Computed values

According to PBEsol+DMFT, KV<sub>2</sub>S<sub>2</sub>O [P4/mmm] (+1.6% biaxial strain in the (001) plane, other dimensions held) has a theoretical band gap E<sub>g</sub> of 0.00 eV. At the HSE06 level, PbMn4Se2Te3 [I-4m2] (on the lattice of PbCd4Se2Te3) shows a theoretical band gap E<sub>g</sub> of 1.56 eV. According to HSE06, GaAl<sub>2</sub>B<sub>2</sub>Sb<sub>5</sub> [R3m] (at 2 GPa) has a theoretical E<sub>g</sub> (direct) of 0.228 eV. At the PBEsol level, AuInGeSe<sub>2</sub>S<sub>2</sub> [C2] shows an electron effective mass m* of 0.10 m₀.